DFT results

DFT (PBEsol) predicts that RbK2Cu3Bi2 (space group R-3m) has an elastic constant C13 of 12.99 GPa, an elastic constant C33 of 35.47 GPa, an elastic constant C44 of 15.10 GPa, a Poisson's ratio (Hill average) of 0.267, a longitudinal speed of sound in a polycrystal of 2.525 km/s and a transverse speed of sound in a polycrystal of 1.424 km/s.
HSE06 hybrid DFT predicts that trigonal Ca₃SeTe₂ (space group P3̄m1, no. 164) (using the Ca₃STe₂ cell parameters) has an elastic constant C13 of 34.66 GPa, an elastic constant C33 of 80.66 GPa, an elastic constant C44 of 39.18 GPa, a Poisson's ratio (Hill average) of 0.245, a longitudinal speed of sound in a polycrystal of 4.582 km/s and a transverse speed of sound in a polycrystal of 2.662 km/s.
DFT (PBEsol) gives trigonal Co₆IrGe₄ (space group P3m1, no. 156) an elastic constant C13 of 143.2 GPa, an elastic constant C33 of 223.7 GPa, an elastic constant C44 of 35.17 GPa, a largest spin moment on one atom of 1.438 μB, a Poisson's ratio (Hill average) of 0.402 and a longitudinal speed of sound in a polycrystal of 4.902 km/s.
r2SCAN meta-GGA predicts that KCoO2 (space group P63/mmc) has an elastic constant C13 of 70.73 GPa, an elastic constant C33 of 268.3 GPa, an elastic constant C44 of 70.16 GPa, a Poisson's ratio (Hill average) of 0.248, a longitudinal speed of sound in a polycrystal of 7.385 km/s and a transverse speed of sound in a polycrystal of 4.275 km/s.
r2SCAN meta-GGA predicts that trigonal InAlPAs (space group P3m1, no. 156) has an elastic constant C13 of 36.23 GPa, an elastic constant C33 of 151.4 GPa, an elastic constant C44 of 30.76 GPa, a Poisson's ratio (Hill average) of 0.276, a Vickers hardness (empirical estimate) of 5.657 GPa and a longitudinal speed of sound in a polycrystal of 5.343 km/s.
DFT (PBEsol) gives rhombohedral Fe₆NO (space group R3̄, no. 148) an elastic constant C13 of 121.8 GPa, an elastic constant C33 of 272.0 GPa, an elastic constant C44 of 98.00 GPa, a largest spin moment on one atom of 1.903 μB, a Poisson's ratio (Hill average) of 0.289 and a longitudinal speed of sound in a polycrystal of 6.192 km/s.
r2SCAN meta-GGA gives Cu2Cr3TaS8 (space group R-3m) (remark: not the ground state) an elastic constant C13 of 64.65 GPa, an elastic constant C33 of 155.3 GPa, an elastic constant C44 of 44.30 GPa, a largest spin moment on one atom of 2.873 μB, a Poisson's ratio (Hill average) of 0.302 and a longitudinal speed of sound in a polycrystal of 5.689 km/s.
r2SCAN meta-GGA gives hexagonal BaHTeI (space group P6₃mc, no. 186) an elastic constant C13 of 8.98 GPa, an elastic constant C33 of 13.94 GPa, an elastic constant C44 of 8.61 GPa and a Poisson's ratio (Hill average) of 0.370.